First-principles data

With r²SCAN+rVV10, we obtain for a w-Al0.75Y0.25N(0001) capacitor (W(110) electrodes, shorted, V = 0) (8 layers of cations, ordered alloy, minority-cation zigzag chains, bcc W electrode at the film's in-plane lattice constant, monodomain) (remark: the same calculation in HSE06 missed its lab check; the electrode is strained by up to 5.4%; an interface reacted) an electron barrier (interface that the polarization points away from) of 0.78 eV, an electron barrier (interface that the polarization points toward) of 1.62 eV, a hole barrier (interface that the polarization points away from) of 2.52 eV and a hole barrier (interface that the polarization points toward) of 1.67 eV.

Calculations on the reaction Rh(acac)(CO)2(g) + 2 O3(g) → Rh(s) + 3 CO2(g) + 4 CO(g) + 7/2 H2(g) (acac: acetylacetonate) with CCSD(T) with measured sublimation enthalpies yield a reaction enthalpy at 298 K of -13.24 eV.

Calculations on the aqueous cleavage of the Si-N bond of Si(OSi(OH)3)(OH)2-NHSiH3 (a cluster model of nitride with silica on it) by HF2⁻ with NH4⁺ (3 further explicit waters, etchant at 1 mol/L, its parts already together, associative path) with ωB97M-V/C-PCM//B3LYP-D4 (remark: this method missed its lab check; ωB97M-V's Si-N barriers are far below those from measured etch rates) yield a Gibbs energy barrier at 25 °C (largest rise from the reactants or any minimum reached first) of 47.9 kJ/mol and a log10 of the Eyring rate per bond in s⁻¹ (25 °C, 1 mol/L of preassociated etchant) of 4.4.

With TASK, we obtain for an Al vacancy near the interface of SiO2 on polar Al0.25Ga0.75N surfaces (d = 3.1 Å from interface 1 on the Al0.25Ga0.75N side, metal-polar Al0.25Ga0.75N (0001) contacting SiO2, 4×N coordination) (remark: one site in one model; the defect moves or rebonds away from this site; a broken-symmetry spin state; the same calculation in HSE06 missed its lab check) an effective correlation energy U (charge +1) of 0.09 eV.

With HSE06, we obtain for a pair made of Bi on a lattice site and N at an interstitial site (Bi_Si–N_i) in elemental silicon-I (most stable geometry for each charge state) a relaxation volume (charge +2, Fermi level at the valence band top) of 22.3 Å³, a relaxation volume (charge +2, Fermi level at the conduction band bottom) of 16.6 Å³, a slope of the formation energy with tensile biaxial strain in the (001) plane (charge +2, Fermi level at the valence band top, minimum over orientations) of -253 meV/%, a slope of the formation energy with tensile biaxial strain in the (001) plane (charge +2, Fermi level at the valence band top, maximum over orientations) of -10 meV/%, a slope of the formation energy with tensile strain under uniaxial stress along [110] (charge +2, Fermi level at the valence band top, minimum over orientations) of -140 meV/% and a slope of the formation energy with tensile strain under uniaxial stress along [110] (charge +2, Fermi level at the valence band top, maximum over orientations) of 65 meV/%.

With HSE06 at r²SCAN's lattice, we obtain for Ge on Y's site next to interstitial H in cubic Y2O3 in Ia-3 (charge 0, C1 symmetry, local vibrational mode: the 2nd highest of 3, a bend or wag of H across its bond to O) a harmonic wavenumber of 909 cm-1.

Calculations on a Ga atom (bonded to 5 O; 2.35 Å from the defect) at interstitial H (charge +1; as a hydroxyl; nearest metals Ga at 2.3 Å, Ga at 2.4 Å, In at 2.8 Å, Ga at 3.0 Å and Ga at 3.0 Å) in In-Ga-O in the amorphous phase (In:Ga at. ratio 1:2) with HSE06 on r²SCAN geometries (remark: such values missed their lab check; a learned potential made the glass) yield a quadrupole coupling C_Q of ⁷¹Ga of 25.3 MHz.

Calculations on the reaction Si2H6(g) + H* → Si2H5* + H2(g) (exchange with a surface group; the molecule's Si atom gives one of its own H atoms to the leaving group, and takes the surface's) at a surface Ge atom on (110) face of germanium capped with hydrogen atoms (A = 1.36 nm² per surface cell) with transition-state theory on ωB97M-V//r²SCAN+rVV10 with a CCSD(T) cluster correction (remark: not checked against measurements) yield a log10 of the rate of crossing the barrier in s⁻¹ (from the gas at 1 Torr, per free site, 300 °C) of -13.9, a log10 of the rate of crossing the barrier in s⁻¹ (from the gas at 1 Torr, per free site, 400 °C) of -11.2, a log10 of the rate of crossing the barrier in s⁻¹ (from the gas at 1 Torr, per free site, 500 °C) of -9.2, a log10 of the rate constant of crossing the barrier in s⁻¹ (from the adsorbed state, 300 °C) of -6.1, a log10 of the rate constant of crossing the barrier in s⁻¹ (from the adsorbed state, 400 °C) of -3.2 and a log10 of the rate constant of crossing the barrier in s⁻¹ (from the adsorbed state, 500 °C) of -1.1.

Calculations on the reaction SiH(CH3)3* → Si(CH3)3* + H* on Ru(0001) precovered with 5.9 CH3 per nm² (1.02 nm² cell) with rev-vdW-DF2 (remark: this method missed its lab check on clean surfaces' barriers; the clean surface's value is doubtful) yield an energy of the transition state less that on the clean surface, both relative to the gas of 0.03 eV.

Calculations on the band of the rock of CH3 bonded to Si (mixed with the antisymmetric Si-C stretch of CH3 bonded to Si; the 2nd highest in wavenumber of 3 such; 2 modes per cell) at the reacting site before the step O-SiMe3* + SiCl4 → O-SiCl3* + SiMe3Cl (earlier: SiMe3(NMe2) binds at O-H and loses NMe2 as HNMe2) on α-cristobalite SiO2(101) with 4.9 single silanols per nm² (1.6 nm² cell) with rev-vdW-DF2 (remark: such values missed their lab check in r2SCAN+rVV10) yield a harmonic wavenumber (intensity-weighted mean) of 748 cm-1.

With CCSD(T)//ωB97X-D3(BJ), we obtain for the gas-phase dissociative ionization e⁻ + TiF4(PH3) → TiF4 + PH3⁺ + 2 e⁻ (remark: not checked against measurements; some of this molecule's thresholds have a large triples correction) a thermochemical threshold energy at 0 K of 10.04 eV.

With ωB97M-V/SMD//B3LYP-D4 with no outer waters, we obtain for [La(C3H2O4)(OH)(H2O)6](aq) (distorted dodecahedral, singlet, ligand bound by 1 carboxyl O; ligand, in any protonation state: malonate) a Wiberg bond order from La to the ligand's carboxyl O of 0.34, a Wiberg bond order from La to hydroxide of 0.51, a lowest Wiberg bond order from La to water of 0.17 and a highest Wiberg bond order from La to water of 0.25.

Calculations on B diffusion along the coincidence interface of Rh(111) with bcc Ta(110) (surface cell ratio 6:5, misorientation 19.5°, Ta strain ε1 = -0.4%, ε2 = -2.4%) with r²SCAN (remark: this method missed its lab check; an idealized interface) yield an activation energy including any defect formation (along [-101]) of 1.68 eV, an activation energy including any defect formation (along [1-21]) of 1.74 eV, an activation energy in the easiest direction minus the bulk's of -0.49 eV and an activation energy in the easiest direction minus the bulk's, plus the segregation energy of -0.74 eV.

Calculations on perovskite SrTiO3 with 4 Ba for Sr and 4 Zr for Ti in 8 formula units (one quasi-random cell, stress-free, space group P1, pseudocubic axes a ≤ b ≤ c) with r²SCAN+rVV10 (remark: not checked against measurements) yield a lattice constant a of 4.043 Å, a lattice constant b of 4.067 Å, a lattice constant c of 4.068 Å, a volume per formula unit of 66.90 Å³, a mean bond angle at the anions that join octahedra of 168.3 degrees and a largest deviation of a cell angle from 90° of 0.1 degrees.

With DD-r²SCAN, we obtain for a pair made of Ga-site Li and Ga-site Zn (Li_Ga–Zn_Ga) in alpha-gallium(III) nitride (spin magnetic moments of 1 and 2 μB in charge states 0 and -1, respectively, metastable in charge state 0) (remark: may be a broken-symmetry spin state) a transition level above valence band (0/-1) of 0.66 eV and a transition level below conduction band (0/-1) of 3.03 eV.

With PBEsol, we obtain for the band of the skeletal bend at C bonded to three Ir and O (mixed with the antisymmetric Ir-C stretch of C bonded to three Ir and O; skeletal bend at Ir bonded to C and 9 Ir; one mode per cell) at the reacting site after the step CoCp(CO)2 → Co(C5H5)(CO)* + CO* on bare (111)-oriented Ir (in-plane cell area of 1.0 nm²) (remark: such values missed their lab check in r2SCAN+rVV10; the product may have lower forms) a harmonic wavenumber of 334 cm-1.